Calculated properties

pristine NiAl (110) facet, surface Ni atom (bonded to 6 Al and 3 Ni, and to S of the adsorbate; 0.1 Å below the adsorbate-free surface's top heavy atom; one of 2 alike) beside reacted COS (split into CO (on Ni) and S (on Al and Ni)), coverage 1.08 per nm² by RPBE ΔSCF on r2SCAN+rVV10 geometries (remark: its lab check passed, but had no case like this; other products may be lower) => Ni 2p3/2 binding energy (referenced to the Fermi level, calibrated to one measured line) 852.59 eV, Ni 2p3/2 binding energy shift relative to the substrate peak -0.28 eV
conversion of surface-bound Al(CH$_3$)$_3$ and WOCl$_4$ into surface-bound Al(CH$_3$)$_3$Cl and WOCl$_3$ on W(110) by RPBE//rev-vdW-DF2 (remark: this method puts whole depositions too far uphill; a bond is so stretched that an adsorbate may be little more than its pieces) => reaction energy relative to isolated adsorbed species, without coadsorbate interactions -1.49 eV
InGaZnO$_4$ (#10), Mn substituting for Ga (Mn$_\text{Ga}$), with its cations ordered, in its lowest form at each charge by DD-r2SCAN (remark: not checked against measurements) => (+/0) defect level above the top of the valence band 1.40 eV, pressure coefficient of the (+1/0) charge transition level with respect to the valence band edge 0 meV/GPa, d(E$_C$ − E$_T$)/dp, +1/0 level 23 meV/GPa
the gas-phase ion-pair formation e⁻ + CHFClBr → CHFCl⁺ + Br⁻ + e⁻ by B2GP-PLYP-D3(BJ)//ωB97X-D3(BJ) (remark: not checked against measurements) => minimum energy thermochemically required for the reaction at 0 K 7.83 eV
2H-MoTe$_2$, C interstitial (C$_\text{i}$) by r2SCAN+rVV10 with HSE06 band edges (remark: a lower state may be missing; a charge may not be stable) => zero-phonon line for electron capture in charge state +1 0.83 eV, lattice reorganization energy λ (e⁻ capture, initial q = +1) 0.29 eV, average phonon energy for electron capture in charge state +1 35 meV, lower-bound Huang-Rhys factor for capture of an electron by the defect with charge +1 8.2, classical NMP barrier (e⁻ capture, initial charge state +1) 0.26 eV, emission bandwidth at 300 K for electron capture by a center of charge +1 0.31 eV
Ta(NtBu)(NEt2)3 adsorbed on TiN(111), with a full layer of O in the places of the next N, and H on one O in three, coverage 0.62 per nm², intact by r2SCAN+rVV10 (remark: an idealized termination; at best metastable, as a reacted form is lower in r2SCAN+rVV10) => surface deformation energy 0.21 eV, adsorbate distortion energy 0.34 eV, interaction energy (E$_{int}$) of the distorted fragments, adsorbate and surface -2.04 eV, non-local dispersion part of the adsorption energy -1.05 eV
wurtzite AlN alloyed with Sc at 37.5% of the cation sites, stress-free, one quasi-random Al30Sc18N48 cell by r²SCAN (remark: the same calculation in r2SCAN+rVV10 missed its lab check) => high-frequency dielectric constant perpendicular to the c axis 5.03, ε$_{zz}$^∞ (z ∥ c) 5.28
h-BN (P63/mmc), Co on B's site by r2SCAN+rVV10 with HSE06 band edges (remark: such peaks were too low in GaN; this method missed its lab check on levels) => E$_{em}$ (radiative h⁺ capture, initial charge -1) 2.48 eV
gas-phase ion-pair formation e⁻ + CuCl(NCMe) → Cu(NCMe)⁺ + Cl⁻ + e⁻, NCMe: acetonitrile by ωB97M-V//ωB97X-D3(BJ) (remark: not checked against measurements) => minimum energy thermochemically required for the reaction at 0 K 6.93 eV
TaN (#187), WC-type structure, under a constant hydrostatic pressure of 8 GPa, in tension along [0001], other stresses relaxed, stress and strain counted from the hydrostatic state by r²SCAN => transverse strain ε_[2$\bar{1}$$\bar{1}$0] under an applied tensile strain of 15% -1.8 %
HF/β-Ga$_2$O$_3$(010) (reconstructed, initially bare, HF coverage 10.2 nm⁻²), removal of one surface atom as GaF3(g), 1.37 nm² cell by RPBE//r2SCAN+rVV10 (remark: not checked against measurements; a rebuilt layer, which a real surface needn't reach; an upper bound) => energy cost of removal at the easiest site found, with any ligands abstracted from the surface 2.69 eV
gas-phase dissociative ionization e⁻ + tBuCOOH → CH3C(CH2)(CH3)C(O)OH + H⁺ + 2 e⁻, parent molecule: pivalic acid by PBE0-D3(BJ)//ωB97X-D3(BJ) => minimum energy thermochemically required for the reaction at 0 K 17.82 eV
amorphous MoO$_3$ with an OH density of 4.1 nm⁻², as a model of native Mo oxide, MoCl5 adsorbed on a full inhibitor layer of ethanol (bound by EtOH + OH* → C2H5O* + H2O; 3.4 per nm²), less one molecule per cell,, 1.46 nm² cell, gas at 10 Pa by transition-state theory on HSE06-D3(BJ)//r2SCAN+rVV10 (remark: not checked against measurements; one patch of a glass that a learned potential made; with estimated vibrations) => log₁₀ of the equilibrium fractional surface coverage of the undissociated molecule at 400 °C, reactions excluded -5.0
a-In–Ga–Zn–O with cation ratio In:Ga:Zn = 3:1:2, O atom (neighbours Zn at 2.04 Å (which has 5 O), Zn at 2.05 Å (5 O), In at 2.12 Å (3 O), In at 2.20 Å (6 O); 2.85 Å from the defect) at an O vacancy holding one H (charge 0; as H on metal; the missing O was bonded to 3 In; nearest metals In at 2.0 Å, In at 2.2 Å, In at 2.4 Å, Zn at 3.4 Å and Zn at 3.5 Å) by r²SCAN (remark: a learned potential made the glass; it may ionize in a larger cell; this form is never the stable one in HSE06) => s contribution to the local spin moment in the PAW sphere 0.005 electrons, p-orbital spin population in the atom's PAW sphere 0.042 electrons
one aluminum atom on an unsupported, defect-free monolayer of 1H-WSe$_2$ by RPBE on r2SCAN+rVV10 geometries (remark: the same calculation in r2SCAN+rVV10 missed its lab check) => binding strength at the deepest site, measured from the isolated atom (positive if bound) 0.38 eV, energy at the penetration transition state, referenced to the free atom 2.16 eV
hydrolysis of the Ge–O bond of Ge(OH)$_3$-OSi(OH)$_3$ (a cluster model of SiGe oxide) in aqueous solution, 3 further explicit waters, in pure water, associative path by LC-ωPBE-D3(BJ)/SMD//B3LYP-D4 (remark: this method missed its lab check; the change with temperature is unreliable) => log10 of the Eyring rate constant per bond (s⁻¹) in pure water at 80 °C 3.3, log10 of the Eyring rate constant per bond (s⁻¹) in pure water at 160 °C 3.0